Formula  System  Theory  Remark  Result
a-InGaZnO4 (cooling rate 3 K/ps)  O atom (bonded to 1 In, 1 Ga and 1 Zn; 3.76 Å from the defect) at interstitial H (charge -1; as a hydroxyl; nearest metals Zn at 2.3 Å, Zn at 2.5 Å, In at 2.6 Å, In at 2.6 Å and Ga at 3.0 Å)  LAK on r²SCAN geometries  such values missed their lab check; a learned potential made the glass; it may ionize in a larger cell; metals trap two of the electrons, and in HSE06 such forms are almost never as stable as charge +1  quadrupole coupling C_Q of ¹⁷O 4.28 MHz
amorphous In-Ga-Zn oxide (In:Ga:Zn = 1:1:4)  O atom (neighbours Zn at 1.90 Å (which has 4 O), Zn at 1.99 Å (4 O), In at 2.16 Å (6 O); 3.13 Å from the defect) at interstitial H (charge -1; as H on metal; nearest metals Zn at 1.7 Å, In at 1.9 Å, Zn at 2.5 Å, In at 2.9 Å and Zn at 3.2 Å)  DFT (r2SCAN)  such values missed their lab check; a learned potential made the glass; usually not the lowest form at this charge; the sign means little, as η is near 1  quadrupole coupling C_Q of ¹⁷O 4.61 MHz; field-gradient asymmetry η 0.95